Computed values

Sc4Si3 (space group Pnma, No. 62); r²SCAN; volume 19 Å³/atom